Computed values

PbZnSSe in P3m1, no. 156 by r2SCANh -> theoretical band gap 2.2 eV
dinickel silicide in P-62m, no. 189 by r2SCAN -> density 7.538 g/cm³, mean distance to the nearest neighbour 2.327 Å, lattice constant a 6.402 Å, lattice constant c 2.708 Å, mean distance from the Ni site to its first shell of neighbours 2.441 Å [lab value: Ni2Si (orthorhombic, Pnma): density 7.23 g/cm³]